DFT results

crystal & space group & case & functional & remark & result & experiment \\
\hline
ordered Mg$_{0.5}$Zn$_{0.5}$S$_{0.875}$Se$_{0.125}$ & No. 6 & V$_{\mathrm{S}}^{0}$ (site 6 of 7), 32-atom cell, from the pure elements & r²SCAN+D3(BJ) & doubtful: it includes the strain energy of another functional's geometry & E$_f$ 4.73 eV & - \\
SrCoO$_6$At & No. 149 & (11$\bar{2}$0) facet, 5.2 Å film & PBEsol & - & ionization potential (IP) 5.39 eV & - \\
ScAgGe & P-6m2 & (11-20) surface, 6.5 Å film & PBEsol & - & surface formation energy 1.37 J/m2 & - \\
barium phosphide (Ba$_2$P) & No. 227 & (001) facet, 13.1 Å film & PBEsol & - & work function Φ 2.30 eV & - \\
scandium oxide (Sc$_3$O) & No. 182 & (11$\bar{2}$0) facet, 5.6 Å film & r2SCAN & - & electronic DOS in a window of about ±0.2 eV centered on the Fermi energy 1.161 states/eV per atom & - \\
dinickel silicide (Ni$_2$Si) & No. 129 & (100) facet, 5.1 Å film & HSE06 & - & electronic DOS in a window of about ±0.2 eV centered on the Fermi energy 0.177 states/eV per atom & - \\
TaSiC$_2$ & No. 115 & V$_{\mathrm{C}}^{0}$ (next to 2 Si and 2 Ta), 32-atom cell, from the pure elements & rev-vdW-DF2 & doubtful: it includes the strain energy of another functional's geometry & E$_f$ 1.80 eV & - \\
Ti-Nb-V compound TiNbV$_4$ & No. 216 & - & BLYP & - & electronic DOS in a window of about ±0.4 eV centered on the Fermi energy 1.569 states/eV per atom & - \\
HfFePtAl & F-43m & - & PBEsol & - & electronic DOS in a window of about ±0.4 eV centered on the Fermi energy 0.512 states/eV per atom; spin polarization near E$_F$ 40.37 %; highest spin moment of any atom 1.077 Bohr magnetons & - \\
zirconium titanium nitride (ZrTi$_6$N$_7$) & No. 139 & - & PBEsol & - & electronic DOS in a window of about ±0.4 eV centered on the Fermi energy 0.408 states/eV per atom & - \\
lanthanum carbide (LaC$_8$) & No. 191 & (10$\bar{1}$0) facet, 8.6 Å film & HSEsol & - & calculated bandgap 0.00 eV & - \\
Ti-Zn-Al compound Ti$_2$ZnAl$_3$ & No. 65 & (100) facet, 3.8 Å film & PET-MAD-S 1.6 (machine-learned potential) & - & surface formation energy 1.93 J/m2 & - \\
Tl2PtCl6 & Fm-3m & (111) surface, 22.4 Å film & PET-OMat-S (machine-learned potential) & - & surface formation energy 0.03 J/m2 & - \\
calcium tin telluride (Ca$_2$SnTe$_3$) & No. 164 & (11$\bar{2}$0) facet, 4.5 Å film & PBEsol & - & conduction band minimum below the vacuum level 2.71 eV & - \\
Ru-Co-Al compound Ru$_2$CoAl$_3$ & No. 129 & - & HSE06 & - & electronic DOS in a window of about ±0.4 eV centered on the Fermi energy 0.352 states/eV per atom & - \\
WMo$_2$S$_3$Te$_3$ & No. 8 & - & rVV10 & - & volume per atom 22.2 Å³ per atom & - \\
stannite Cu2HgSnTe4 & - & Na_Hg center, substitution level 1/4 & HSE06 & doubtful: it includes the strain energy of another functional's geometry & energy of substitution -0.32 eV & - \\
W-Ir-Co compound W$_6$IrCo & No. 200 & In$_{\mathrm{Ir}}$, 1 in 4 & PBEsol & - & electronic DOS in a window of about ±0.4 eV centered on the Fermi energy 1.005 states/eV per atom; net spin magnetization integrated over the cell 0.000 Bohr magnetons; highest spin moment of any atom 0.000 Bohr magnetons & - \\
RhSbS$_3$ & No. 11 & nanosheet, 2 layers & rVV10 & - & conduction band minimum below the vacuum level 5.08 eV & - \\
U-V compound UV$_2$ & No. 227 & Lu$_{\mathrm{U}}$, 1 in 8 & PBEsol+SOC & - & electronic DOS in a window of about ±0.4 eV centered on the Fermi energy 1.806 states/eV per atom & - \\
tantalum vanadium carbide (Ta$_5$V$_2$C$_7$) & No. 166 & N$_{\mathrm{C}}$ (site 3 of 4), 14.3% N & HSEsol & - & electronic DOS in a window of about ±0.4 eV centered on the Fermi energy 0.326 states/eV per atom & - \\
Mg5Sc3 & Cmmm & Zr substituting for Sc (14-fold site), 1 in 12 & vdW-DF2 & doubtful: it includes the strain energy of another functional's geometry & energy of substitution 0.23 eV & - \\
Au-Ag-Sn compound AuAg$_2$Sn & No. 123 & In$_{\mathrm{Sn}}$, 1 in 8 & r2SCAN & - & energy of substitution -0.38 eV & - \\
strontium gallate (SrGa$_2$O$_4$) & No. 122 & Sr$_{\mathrm{i}}^{0}$, 28-atom cell & DD-r²SCANH & - & calculated largest gap near E$_F$ 3.938 eV; calculated energy separation between the highest filled and lowest empty states 3.938 eV & undoped SrGa2O4 (phase not stated): optical gap 4.7 eV (optical absorption) \\
ordered Ni$_3$Cu$_2$Al$_{0.5}$Ga$_{0.5}$ & No. 12 & - & r2SCAN & doubtful: it includes the strain energy of another functional's geometry & ΔH$_{mix}$ relative to Ni$_3$Cu$_2$Ga (P$\bar{3}$m1) and Ni$_3$Cu$_2$Al (P$\bar{3}$m1) -0.136 meV/atom & - \\
NaRaIrH6 & F-43m & neutral O interstitial, 36-atom cell & PBEsol & - & net spin magnetization integrated over the cell 1.999 Bohr magnetons; highest spin moment of any atom 1.049 Bohr magnetons & - \\
ZnTe & P6422 & (11-20) surface, 5.0 Å film & PBEsol & - & surface formation energy 0.41 J/m2 & ZnTe (F-43m): surface energy 0.56 J/m² ((110) face, fracture energy, fracture experiments) \\
Hf3Te2 & I4/mmm & Ir substituting for Hf (10-fold site), 1 in 15 & r²SCAN+rVV10 & - & electronic DOS in a window of about ±0.4 eV centered on the Fermi energy 0.483 states/eV per atom & - \\
Co-Ga-Al compound Co$_6$GaAl$_5$ & No. 65 & (010) facet, 6.0 Å film & LDA & - & work function Φ 4.99 eV & - \\
ordered Hg$_{0.5}$Zn$_{0.5}$S$_{0.5}$Se$_{0.5}$ & No. 6 & - & Stillinger-Weber (force field) & - & compression modulus 70 GPa & - \\
Ba-Ag-Sn compound BaAgSn & No. 198 & (001) facet, 7.3 Å film & HSE06 & - & calculated bandgap 0.33 eV & - \\
SnPt$_3$S$_4$Se$_4$ & No. 8 & - & rVV10 & - & calculated largest gap near E$_F$ 0.227 eV; calculated energy separation between the highest filled and lowest empty states 0.227 eV & - \\